r2SCAN+U gives Ru2FeCsO8 [C2/m, no. 12] (remark: the magnetic order is undecided) a maximum on-site magnetic moment of 3.81 μ_B and a saturation magnetisation μ_0M_s of 0.00 T.
r2SCAN+U predicts that Co2As2O7 (cobalt pyroarsenate) [Amm2, no. 38] has a maximum on-site magnetic moment of 2.62 μ_B, a saturation magnetisation μ_0M_s of 0.00 T and an energetic preference for ferromagnetism over the lowest-lying alternative ordering of -5 meV per magnetic atom.
r2SCAN+rVV10 predicts that ClO2OsF6 [Pmmn, no. 59] has a maximum on-site magnetic moment of 1.32 μ_B, a saturation magnetisation μ_0M_s of 0.00 T and an energetic preference for ferromagnetism over the lowest-lying alternative ordering of -2 meV per magnetic atom.
r2SCAN meta-GGA predicts that Co4ScLi [F-43m, no. 216] has a maximum on-site magnetic moment of 1.80 μ_B, a saturation magnetisation μ_0M_s of 0.86 T, a magnitude of the spin polarisation of the Fermi-level density of states of 60 % and an energetic preference for ferromagnetism over the lowest-lying alternative ordering of 142 meV per magnetic atom.